Computed values

We ran r²SCAN+rVV10 shifted to the HSE06 gap on orthorhombic BaCeAuSe2S (Cmcm) and found that its refractive index in the long-wavelength limit is 2.47, its ion-clamped dielectric constant is 6.11, its 589 nm refractive index is 2.60, its optical anisotropy Δn in the long-wavelength limit is 0.055, its birefringence at 589 nm is 0.068 and its absorption threshold for vertical transitions at α = 1 μm⁻¹ is 2.61 eV. When orthorhombic CaNi2O3(O2) (Pmmn) is calculated with r²SCAN+U shifted to the HSE06 gap, the refractive index in the long-wavelength limit is 2.37, the ion-clamped dielectric constant is 5.62, the 589 nm refractive index is 2.71, the optical anisotropy Δn in the long-wavelength limit is 0.794, the birefringence at 589 nm is 1.377 and the absorption threshold for vertical transitions at α = 1 μm⁻¹ is 1.90 eV. We ran r²SCAN+U shifted to the HSE06 gap on rhombohedral BiMn2ScO6 (R3) and found that its refractive index in the long-wavelength limit is 2.79, its ion-clamped dielectric constant is 7.78, its 589 nm refractive index is 3.08, its optical anisotropy Δn in the long-wavelength limit is 0.043, its birefringence at 589 nm is 1.020 and its absorption threshold for vertical transitions at α = 1 μm⁻¹ is 1.78 eV. We ran r²SCAN shifted to the HSE06 gap on KAg(NO3)2 (C2/c) and found that its refractive index in the long-wavelength limit is 1.66, its ion-clamped dielectric constant is 2.75, its 589 nm refractive index is 1.69, its optical anisotropy Δn in the long-wavelength limit is 0.313, its birefringence at 589 nm is 0.341 and its Abbe coefficient is 27. We ran r²SCAN+rVV10 shifted to the HSE06 gap on monoclinic K2Sc2ZrSe6 (C2/m) and found that its refractive index in the long-wavelength limit is 2.51, its ion-clamped dielectric constant is 6.30, its 589 nm refractive index is 2.84, its optical anisotropy Δn in the long-wavelength limit is 0.296, its birefringence at 589 nm is 0.532 and its absorption threshold for vertical transitions at α = 1 μm⁻¹ is 2.57 eV. When monoclinic PtAu2F8 (P21/c) is calculated with r²SCAN shifted to the HSE06 gap, the refractive index in the long-wavelength limit is 2.00, the ion-clamped dielectric constant is 4.00, the 589 nm refractive index is 2.14, the optical anisotropy Δn in the long-wavelength limit is 0.201, the birefringence at 589 nm is 0.226 and the absorption threshold for vertical transitions at α = 1 μm⁻¹ is 2.63 eV. We ran r²SCAN shifted to the HSE06 gap on monoclinic Tl2OsO2F4 (C2/m) and found that its refractive index in the long-wavelength limit is 2.01, its ion-clamped dielectric constant is 4.05, its 589 nm refractive index is 2.08, its optical anisotropy Δn in the long-wavelength limit is 0.466, its birefringence at 589 nm is 0.532 and its Abbe coefficient is 20. We ran r²SCAN+rVV10 shifted to the HSE06 gap on rhombohedral K6SnBr8 (R-3) and found that its refractive index in the long-wavelength limit is 1.78, its ion-clamped dielectric constant is 3.18, its 589 nm refractive index is 1.84, its optical anisotropy Δn in the long-wavelength limit is 0.004, its birefringence at 589 nm is 0.006 and its Abbe coefficient is 19. We ran r²SCAN+rVV10 shifted to the HSE06 gap on C6H5CuOS (P212121) and found that its refractive index in the long-wavelength limit is 2.00, its ion-clamped dielectric constant is 4.02, its 589 nm refractive index is 2.09, its optical anisotropy Δn in the long-wavelength limit is 0.213, its birefringence at 589 nm is 0.241 and its absorption threshold for vertical transitions at α = 1 μm⁻¹ is 2.98 eV. We ran r²SCAN+rVV10 shifted to the HSE06 gap on tetragonal K2Mg2BiSb (P4mm) and found that its refractive index in the long-wavelength limit is 2.82, its ion-clamped dielectric constant is 7.97, its 589 nm refractive index is 3.41, its optical anisotropy Δn in the long-wavelength limit is 0.099, its birefringence at 589 nm is 0.042 and its absorption threshold for vertical transitions at α = 1 μm⁻¹ is 1.59 eV. We ran r²SCAN+rVV10 shifted to the HSE06 gap on monoclinic La2I5 (P21/m) and found that its refractive index in the long-wavelength limit is 2.55, its ion-clamped dielectric constant is 6.52, its 589 nm refractive index is 2.31, its optical anisotropy Δn in the long-wavelength limit is 0.333, its birefringence at 589 nm is 0.190 and its absorption threshold for vertical transitions at α = 1 μm⁻¹ is 0.88 eV. When BaCaPtO3 (C2/m) is calculated with r²SCAN shifted to the HSE06 gap, the refractive index in the long-wavelength limit is 2.30, the ion-clamped dielectric constant is 5.31, the 589 nm refractive index is 2.46, the optical anisotropy Δn in the long-wavelength limit is 0.174, the birefringence at 589 nm is 0.232 and the absorption threshold for vertical transitions at α = 1 μm⁻¹ is 2.78 eV. We ran r²SCAN+U shifted to the HSE06 gap on vistepite (Mn4SnH2Si4B2O18) and found that its refractive index in the long-wavelength limit is 1.68, its ion-clamped dielectric constant is 2.82, its 589 nm refractive index is 1.70, its optical anisotropy Δn in the long-wavelength limit is 0.018, its birefringence at 589 nm is 0.018 and its Abbe coefficient is 60. We ran r²SCAN shifted to the HSE06 gap + spin-orbit coupling on rhombohedral Na4MgU3N8 (R-3m) and found that its refractive index in the long-wavelength limit is 2.48, its ion-clamped dielectric constant is 6.13, its 589 nm refractive index is 2.66, its optical anisotropy Δn in the long-wavelength limit is 0.475, its birefringence at 589 nm is 0.587 and its absorption threshold for vertical transitions at α = 1 μm⁻¹ is 2.64 eV. We ran r²SCAN+U+rVV10 shifted to the HSE06 gap on trigonal CsPuVI6 (P312) and found that its refractive index in the long-wavelength limit is 1.86, its ion-clamped dielectric constant is 3.44, its 589 nm refractive index is 1.91, its optical anisotropy Δn in the long-wavelength limit is 0.047, its birefringence at 589 nm is 0.067 and its absorption threshold for vertical transitions at α = 1 μm⁻¹ is 2.70 eV. When NaSr3Sb2H (Immm) is calculated with r²SCAN+rVV10 shifted to the HSE06 gap, the refractive index in the long-wavelength limit is 2.72, the ion-clamped dielectric constant is 7.42, the 589 nm refractive index is 3.25, the optical anisotropy Δn in the long-wavelength limit is 0.106, the birefringence at 589 nm is 0.137 and the absorption threshold for vertical transitions at α = 1 μm⁻¹ is 1.59 eV.